{"compound": "Ga2BaSi2", "space_group": "Cmcm", "system": "(100) facet, 6.4 Å thick film", "method": "DFT (LDA)", "computed band gap [eV]": 0.00}
{"compound": "Sr4O3F2", "space_group": "C2/m", "system": "(110) facet, 10.2 Å thick film", "method": "DFT (PBEsol)", "computed band gap [eV]": 2.18}